Calculated properties

compound; symmetry; theory; result
LiMg2IrAg2; P-3m1; r2SCAN meta-GGA; "density 8.10 g/cm³; energy above competing phases 66 meV/atom; cohesive energy 3.17 eV/atom; states at Fermi level 0.36 per eV per atom"
RhCuAl2; Fm-3m; r2SCAN+rVV10; "density 7.01 g/cm³; energy above competing phases 80 meV/atom; cohesive energy 5.02 eV/atom; states at Fermi level 0.33 per eV per atom"
Ba2ScReO6; Fm-3m; r2SCAN meta-GGA; "density 7.35 g/cm³; energy above competing phases -39 meV/atom; cohesive energy 6.22 eV/atom; states at Fermi level 0.38 per eV per atom"
NdAuTe; P4/nmm; r2SCAN+rVV10; "density 9.50 g/cm³; states at Fermi level 0.058 per eV per atom"